* Σ19 (116)[11̄0] symmetric tilt bicrystal of bcc Mo with Zn at the grain boundary, 1.63 solutes per nm² of boundary: PBEsol (remark: the same calculation in r2SCAN missed its lab check) min. E_seg, E(most stable segregation site) − E(most stable site in bulk Mo) -0.96 eV